Calculated properties

At the r2SCAN + a Boltzmann size-effect model level, D022-TiGa3 ((001) single crystal, transport along [100], fully diffuse surface scattering (p = 0)) (remark: not checked against measurements; its bulk resistivity comes from a calculation that missed its lab check) shows a square-wire resistivity at 295 K (5 nm wide) of 45.0 μΩ cm, a square-wire resistivity at 295 K (10 nm wide) of 27.8 μΩ cm and a square-wire resistivity at 295 K (20 nm wide) of 19.2 μΩ cm. At the PBEsol on r2SCAN geometries level, interstitial H (1.1 Å outside the electrode's outer plane; nearest its centre are H at 0.0 Å, Mo at 1.9 Å and Mo at 2.0 Å) in a stack of a-Al2O3 between two Mo(110) contacts (6.2 extra O/nm²) (remark: atoms' shifts narrowly missed their lab check; one small model of the interface; the stack has a lower, rebuilt form) shows an initial-state Al 2p binding-energy shift caused by the defect (one atom 3.4 Å from the defect's centre) of -0.02 eV and an initial-state Al 2p binding-energy shift caused by the defect (one atom 3.6 Å from the defect's centre) of 0.01 eV. According to r2SCAN meta-GGA, a via-interface model of hcp Ru(0001) below and above 11 atomic planes of Ta-terminated rock-salt TaN(111) (bottom/middle/top, surface cell ratio 4:3:4, ε_max = 0.3%, in-plane rotation of close-packed rows between adjacent crystals 30° (lower interface), 30° (upper interface)) (remark: an idealized interface) has an interlayer spacing (between the lower Ru and the TaN) of 2.21 Å, a shortest Ru-N distance (between the lower Ru and the TaN) of 3.64 Å and a shortest Ru-Ta distance (between the lower Ru and the TaN) of 2.45 Å. According to r2SCAN meta-GGA, missing O atom near the interface of amorphous Al2O3 with amorphous InGa3Zn2O8 (at a depth of 1.9 Å in amorphous Al2O3 from interface 1, with 2 Al and 1 Ga nearest neighbors) (remark: one site in one model; one charge is only metastable; a nearby site is lower; a lower state of another sort isn't counted; a lower structure may be missing; the same calculation in HSE06 missed its lab check) has a transition level above valence band of amorphous InGa3Zn2O8 (+2/+1) of 2.51 eV and a transition level above valence band of amorphous InGa3Zn2O8 (+2/0) of 2.32 eV. At the ωB97M-V/SMD//B3LYP-D4 with 12 explicit outer waters level, the reaction of [TiCl3(OH)(H2O)2] with H⁺ and Cl⁻ in water to give [TiCl4(H2O)2] and H2O (remark: not checked against measurements, and ωB97M-V/SMD's mean absolute error on binding constants is 1.8 log units) shows a log10 of the equilibrium constant at 25 °C of -8.7 and a standard Gibbs energy of reaction at 25 °C of 49.5 kJ/mol. At the scalar-relativistic MP2 level, an isolated neutral C–Pt atom pair (lowest-energy state found, zero impact parameter, as a function of c.m. collision energy) (remark: not checked against measurements; lacks spin-orbit coupling, which matters here) shows a distance of closest approach (at 1 eV) of 1.261 Å, a distance of closest approach (at 3 eV) of 1.233 Å, a distance of closest approach (at 10 eV) of 1.156 Å, a distance of closest approach (at 30 eV) of 1.028 Å and a distance of closest approach (at 100 eV) of 0.838 Å. According to optB88-vdW//rev-vdW-DF2, the surface reaction NHN_ads → NH_ads + N_ads on single-crystal Ru(10-15) (remark: the same calculation in rev-vdW-DF2 missed its lab check) has an activation barrier from the adsorbed reactant of 0.29 eV. At the r2SCAN+rVV10 level, the reaction Si-CH3 + H2O → Si-OH + CH4 of one molecule with one Si-CH3 bond in methyl-terminated OSG (SiCOH) with Me/Si ≈ 0.33 (Si30C10O55H30 cell) (initial state with the molecule next to the bond, one site chosen for a low-lying TS, bond length 1.83 Å, attacked Si neighbors: 3 O + 1 C, leaving C neighbors: 3 H + 1 Si, angles to the bond: 110°, 111°, 112°) (remark: the glass is a bond-switching model) shows a Bader charge of the attacked Si of 3.14 e, a Bader charge of the leaving C of -0.73 e, a Bader charge of the molecule's O of -1.29 e and a Bader charge of the transferred H of 0.65 e. At the r2SCAN+rVV10 level, a surface F atom (bonded to 3 Al; 2.3 Å below the surface's top heavy atom; one of 7 alike) of fluorinated α-Al2O3(0001), with 5.1 terminal F and 5.1 bridging F per nm² shows a shortest bond length F-Al of 1.87 Å and a longest bond length F-Al of 2.09 Å. According to LAK ΔSCF on r2SCAN geometries, an In atom (with a share of the trapped electrons; neighbours O at 2.14, 2.24, 2.25 and 2.48 Å; nearest metal In at 2.86 Å; 1.78 Å from the defect) at an O vacancy holding one H (charge -1; as H on metal; the missing O was bonded to 2 In and 1 Ga; nearest metals In at 1.8 Å, Ga at 2.1 Å, In at 2.4 Å, In at 3.5 Å and Ga at 3.5 Å) in InGaZnO4 (amorphous, quench rate = 270 K/ps) (remark: not checked against measurements; a learned potential made the glass; it may ionize in a larger cell; metals trap two of the electrons, and in HSE06 such forms are almost never as stable as charge +1; without the cell's charged background, about 0.2 eV higher per unit of positive charge) has a core-level In 3d binding-energy shift (relative to its element's mean in the defect-free film) of -0.63 eV. According to ωB97X-D3(BJ), gaseous MoCp2H2⁻ (doublet, anion of: bis(cyclopentadienyl)dihydridomolybdenum) (remark: the ion is at best metastable) has a H-Mo-H angle of 73 degrees. According to optB88-vdW//rev-vdW-DF2, the dissociation step *P2 → 2 *P on the (110) facet of IrAl terminated by both Al and Ir (remark: the same calculation in rev-vdW-DF2 missed its lab check; an adsorbate's atoms are at most weakly bonded to each other; no saddle, and the path may rise further) has an energy of the proposed path's top above the adsorbed reactant of 0.06 eV. At the CCSD(T)//ωB97X-D3(BJ) level, the gas-phase dissociation BHMe2 → BHMe + CH3 (remark: not checked against measurements) shows a bond dissociation energy at 0 K of 4.42 eV. According to r2SCAN-D4//ωB97X-D3(BJ), the gas-phase dissociative electron attachment e⁻ + BH(AsH3) → B(AsH3)⁻ (as loosely held pieces) + H (remark: not checked against measurements; a ground state's spin is unsure; a species has a lower, rearranged form; the neutral has a lower form) has a thermochemical threshold energy at 0 K of 2.77 eV. According to r2SCAN + SOC + Boltzmann transport with a constant mean free path, antiperovskite Sc3SnC (crystal structure from r2SCAN) (remark: not checked against measurements) has a transverse orbital magnetoresistance Δρ/ρ (averaged over three axes, with field times mean free path at 100 T nm) of 0.24 %, a transverse orbital magnetoresistance Δρ/ρ (averaged over three axes, with field times mean free path at 1000 T nm) of 13 %, a longitudinal orbital magnetoresistance Δρ/ρ (averaged over three axes, with field times mean free path at 100 T nm) of 0.048 % and a longitudinal orbital magnetoresistance Δρ/ρ (averaged over three axes, with field times mean free path at 1000 T nm) of 1.6 %. At the ωB97X-D3(BJ) level, the transition state for the gas-phase ligand-exchange reaction SiHCl3 + Si2H6 → SiH2Cl2 + SiH3SiH2Cl (singlet pathway) shows a magnitude of the imaginary frequency of 226 cm-1, a Si-Si distance (additional bond between the two reactants) of 2.96 Å, a Si-Si Mayer bond order (additional bond between the two reactants) of 0.19 and a total Hirshfeld charge on the first reactant's atoms of -0.10 e. At the transition-state theory on rev-vdW-DF2//r2SCAN+rVV10 level, the reaction MoO2Cl2 → MoO2Cl* + Cl* at a full inhibitor layer of ethanethiol (bound by EtSH → C2H5S* + ½ H2; 5.9 per nm²) on Mo(110) (clean surface) (lateral cell area 1.54 nm², under 10 Pa of gas) (remark: not checked against measurements; from a constrained structure, not a true saddle; the adsorbed precursor is ionized, so this holds only at about one per cell; the product can fall back, so it assumes a further step that takes 1 s; the top may be a constrained point on the way into the layer; with estimated vibrations) shows a log10 of the net rate per site in s⁻¹, ignoring competing reactions (250 °C) of -3.5, a log10 of the net rate per site in s⁻¹, ignoring competing reactions (400 °C) of -2.8 and a log10 of the net rate per site in s⁻¹, ignoring competing reactions (550 °C) of -3.5. According to transition-state theory on r2SCAN+rVV10, HfCl4 adsorbed on a full inhibitor layer of trichloro(propyl)silane (bound by Si(nPr)Cl3 + H* → SiC3H7Cl2* + HCl; 2.6 per nm²), less one molecule per cell, on a-Si3N4 with 4.3 NH2/nm² and 4.3 NH/nm² (A = 1.16 nm² per cell) (remark: not checked against measurements; one patch of a glass that a learned potential made; the slab has a lower form; with estimated vibrations) has a log10 of the rate constant of molecular desorption in s⁻¹ (150 °C) of 12.4. At the DD-PBE0 on HSE06 geometries level, Sb on Si's site in α-quartz SiO2 in P3221 (charge 0, spin 1/2, about C1 symmetry, nucleus: O with 1 Si at 1.63 Å and 1 Sb at 1.99 Å, 1.99 Å from the atom with the most spin) shows an isotropic ¹⁷O hyperfine coupling a of -101 MHz, an axial ¹⁷O hyperfine coupling b (A∥ = a + 2b) of -44.3 MHz and a net spin on the atom (in its Voronoi cell) of 0.246 electrons. At the HSE06 (partly with r2SCAN force constants) + T-matrix level, lead replacing silicon in 4H-silicon carbide in P63mc (4H structure, h site of the Si sublattice, charge-neutral defect) (remark: not checked against measurements; from a small supercell, whose images affect the defect strongly) shows a resonant phonon-scattering frequency of 3.4 THz. At the rev-vdW-DF2//r2SCAN+rVV10 level, the etch step H(g) → H (on the site's own Si), with the surface's Ge-Si parted (the first reaction of H• near the Si-Si dimer bond of (*Ge)(*Si)(*SiH)SiH; Ge in place of one of the site's Si neighbours) on Si(100)-(2×1) slab fully H-capped at the dimers, one H per dimer atom (surface area of 1.18 nm² per cell) (remark: not checked against measurements) shows a reaction energy (from the separated reactants to the product) of -1.24 eV. At the PBEsol on rescaled r2SCAN geometries level, (111) cleavage with Zn replacing Al atoms at the fracture plane in aluminum in Fm-3m (Zn areal density 3.63 nm⁻², i.e. 1 per 4 in-plane primitive cells, uncharged cell, interlayer spacing 2.30 Å at the cut) (remark: not checked against measurements) shows a change in the rigid work of separation per Zn atom (from the pure crystal's) of -0.07 eV, a peak traction (in rigid separation, estimated at r2SCAN's peak opening) of 12.2 GPa and a relative change in the peak traction (from the pure crystal's, estimated at r2SCAN's peak opening) of 0.2 %. According to transition-state theory with Eckart tunneling on ωB97M-V//ωB97X-D3(BJ), the gas-phase protolysis RuCp2 + HCOOH → Ru(HCOO)Cp + CpH (remark: this method missed its lab check on rates) has a log10 of the reaction probability per collision (100 °C, high-pressure limit) of -31.1, a log10 of the reaction probability per collision (200 °C, high-pressure limit) of -25.4, a log10 of the reaction probability per collision (300 °C, high-pressure limit) of -21.7 and a log10 of the reaction probability per collision (400 °C, high-pressure limit) of -19.1. According to ωB97M-V//r2SCAN+rVV10, the reaction O-H* + MoO2Cl2 → O-MoOCl2(OH)* on hydroxylated m-ZrO2(-111) with 4.5 × 10¹⁴ bridging OH/cm² (A = 1.33 nm² per cell) (remark: r2SCAN+rVV10 missed its lab check on barriers; includes a rearrangement of the surface) has an activation barrier (from the adsorbed state) of 1.46 eV. At the ωB97M-V//ωB97X-D3(BJ) level, the gas-phase dissociation HfCl3(OMe)⁻ → HfCl2(OMe) + Cl⁻ (remark: not checked against measurements) shows a dissociation energy at 0 K of 2.34 eV. At the HSE06 on r2SCAN+rVV10 geometries level, wurtzite GaN doped with 8.33% Lu on the cation sites ((0001) epitaxial film, 0% biaxial strain, alloy modeled by one Ga44Lu4N48 SQS, polarization reversal of 48 formula units along the lowest path found without constraints) (remark: not checked against measurements) shows a switching barrier of 98.3 meV per formula unit. At the DFT (PBEsol) level, rock salt ZnO (σ_ij = 0 for all components) shows a lattice constant a of 4.264 Å. At the r2SCAN-D4/SMD//B3LYP-D4 level, the H3PO4-promoted aqueous hydrolysis of the Si-Si bond of SiH(SiH3)(OH)-SiH3 (Si cluster model) (with 3 extra explicit water molecules and 1 M etchant, via an associative route) (remark: this method missed its lab check) shows a Gibbs energy barrier at 25 °C (largest rise from the reactants or any minimum reached first) of 101.4 kJ/mol and a log10 of the Eyring rate per bond in s⁻¹ (25 °C, 1 mol/L of etchant) of -5.0. According to PBE0-D3(BJ)//ωB97X-D3(BJ), the homogeneous gas reaction in which Mo(CO)5 oxidatively adds HCl to afford MoHCl(CO)5 (remark: the same calculation in ωB97M-V missed its lab check on activation energies; part of the path wasn't followed, so the barrier may be higher) has an activation enthalpy at 298 K (from separated reactants, singlet path) of -7.7 kJ/mol. At the r2SCAN meta-GGA level, an O atom (bonded to 3 In and 1 Ga; 2.92 Å from the defect) at an O vacancy holding one H (charge -1; as H on metal; the missing O was bonded to 4 In; nearest metals In at 1.7 Å, In at 1.9 Å, In at 2.2 Å, In at 3.1 Å and In at 3.7 Å) in amorphous In-Ga-Zn oxide (In:Ga:Zn = 10:1:1) (remark: such values missed their lab check; a learned potential made the glass; it may ionize in a larger cell; metals trap two of the electrons, and in HSE06 such forms are almost never as stable as charge +1) shows a quadrupole coupling C_Q of ¹⁷O of 2.82 MHz and a field-gradient asymmetry η of 0.17. At the LAK on r2SCAN geometries level, a Zn atom (neighbours O at 1.96, 2.01 and 2.04 Å; H at 1.69 Å; nearest metal In at 3.10 Å; 1.69 Å from the defect) at an O vacancy holding two H (charge 0; as two H on metals; the missing O was bonded to 2 In and 2 Zn; nearest metals Zn at 1.9 Å, In at 2.2 Å, Zn at 2.5 Å, In at 2.5 Å and Zn at 3.0 Å) in amorphous In-Ga-Zn oxide (In:Ga:Zn = 3:1:1) (remark: such values missed their lab check; a learned potential made the glass) shows a quadrupole coupling C_Q of ⁶⁷Zn of 19.3 MHz and a field-gradient asymmetry η of 0.81. At the binary-encounter-Bethe (BEB) theory on Hartree-Fock orbitals with an ωB97M-V threshold level, gaseous BF2(NH2) (name: aminodifluoroborane) (remark: not checked against measurements) shows a total electron-impact ionization cross section at 12 eV of 0.0392 Å², a total electron-impact ionization cross section at 15 eV of 0.282 Å², a total electron-impact ionization cross section at 20 eV of 0.839 Å², a total electron-impact ionization cross section at 30 eV of 2.56 Å², a total electron-impact ionization cross section at 50 eV of 4.47 Å² and a total electron-impact ionization cross section at 70 eV of 5.24 Å².